compound  symmetry  theory  remark  result
Ba3OsON4  I4/mcm  r²SCAN  -  density 6.79 g cm⁻³; E_hull (compound itself excluded from the hull) -30 meV per atom; cohesive energy per atom 5.20 eV/atom
K4Ni3FeO8  P2  r2SCAN+U  -  calculated direct gap Eg^dir 0.92 eV
Sr₁₀Mn₇Re₈O₄₄  R3̄, #148  r2SCAN+U  -  heat of formation -2.4 eV/atom
Na₂HoScO₄  R3̄m, #166  HSE06  4f levels left out  calculated electronic band gap 5.9 eV
PbLuO₂Br  Cmcm, #63  DD-r2SCANH with spin-orbit coupling  -  lowest direct band-to-band transition energy minus band gap in DD-r2SCANH 1.11 eV
FeTiTa₂O₈  P2, #3  PBE  -  density 7.25 g cm⁻³; E_hull (compound itself excluded from the hull) 50 meV per atom; cohesive energy per atom 6.84 eV/atom
Ac₂Te₂ClF  P4/nmm, #129  r2SCAN+rVV10  -  calculated electronic band gap 1.4 eV
LiScVO₄  Imma, #74  r2SCAN+U  -  net magnetization 0.0 μB/atom
BaCdI₄  I4₁/a, #88  r2SCAN+rVV10  -  mean atomic volume 42 Å^3/atom
NaTl3Cl4  Pm-3m  DD-RSH-CAM with spin-orbit coupling  -  calculated DD-RSH-CAM minimum direct gap minus fundamental gap 0.00 eV
Fe₂ScO₆  P3̄1m, #162  PBE  -  net magnetization 0.0 μB/atom
Co7Ni  P-3m1  r²SCAN  -  net magnetization 1.6 μB/atom